Simulation summary

Crystal & Space group & Functional & Formation energy [eV/atom] \\
\hline
ordered Sc$_{0.5}$Al$_{0.5}$N & P4/mmm & PET-OMat-S (machine-learned potential) & -1.44 \\